Simulation summary

formula & symmetry & case & method & result \\
\hline
Ru2TaGe & - & slab model of the (100) surface, ~8 Å thick, indexed on the ordered crystal's axes & HSE12 & theoretical band-gap energy 0.0 eV \\
C40 TaSi2 & P6422 & (11-20) surface plane, 5.6 Å thick film & r2SCAN+SOC & near-Fermi-level density of states (DOS, window half-width ≈ 0.2 eV) 0.555 states/eV per atom \\